DFT results

Calculations on WC [P63/mmc, No. 194] with DFT-PBE (remark: without LO-TO splitting) yield an ω_max(Γ) of 692 cm⁻¹.